Computed values

| Compound | Space group | System | Theory | Mean outward relaxation of the nearest neighbours around the defect [Å] | Greatest distance moved by any host atom [Å] |
|---|---|---|---|---|---|
| CsCdTlCl6 | No. 149 | neutral v_Cl, 27 atoms per supercell | HSE06 | 0.375 | 0.600 |
| Ca6Zn5Sn | No. 71 | neutral v_Ca (next to 6 Ca, 2 Sn and 6 Zn), 24 atoms per supercell | r2SCAN | -0.384 | 1.355 |
| ordered AlP0.4Sb0.6 | No. 160 | neutral v_Sb (site 1 of 3), 70 atoms per supercell | r2SCAN | -0.270 | 0.567 |
| Ga7PAs4Sb2 | C2 | neutral Sb vacancy (site 1 of 2), 28-atom cell | r2SCAN | -0.138 | 0.752 |
| Ba3Mn2CoO9 | No. 160 | neutral v_Ba (site 2 of 3), 30 atoms per supercell | PBEsol | 0.024 | 0.230 |
| Sc2Au3In | No. 164 | neutral Sc_In, 36 atoms per supercell | r2SCAN | -0.051 | 0.139 |
| Ta4Cr3 | No. 191 | neutral v_Ta (15-fold site), 28 atoms per supercell | r2SCAN | 0.007 | 0.136 |
| Pd12Ag3Ge | No. 123 | neutral Ge_Pd (site 2 of 5), 32 atoms per supercell | r2SCAN | -0.055 | 0.085 |
| Ba3ScNb2O9 | P-3m1 | neutral Sc-on-Nb antisite, 45-atom cell | r2SCAN | 0.087 | 0.090 |
| ordered Sn0.125Si0.375Ge0.5 | No. 42 | neutral Sn_Ge (site 4 of 4), 32 atoms per supercell | r2SCAN | 0.131 | 0.145 |
| Ba2AgAuSb2 | P-6m2 | neutral Ag-on-Ba antisite, 24-atom cell | r2SCAN | -0.022 | 0.102 |
| La2Pd4As3P | P-4m2 | neutral As-on-Pd antisite (site 2 of 3), 40-atom cell | r2SCAN | 0.200 | 0.397 |